Computed values

GGA-PBEsol run on AlGa3P3Sb (#160) finished: volumetric mass density = 4.236 g/cm3, mean nearest-neighbor separation = 2.410 angstrom, lattice constant a = 7.937 angstrom, lattice parameter c = 9.718 angstrom, average distance from the Sb site to its 4 nearest neighbors = 2.554 angstrom
r²SCAN+D3(BJ) run on MoS2Se2W (#164), [1-100] axis strained uniaxially by +1% finished: mean strain normal to the load axis = -0.185 %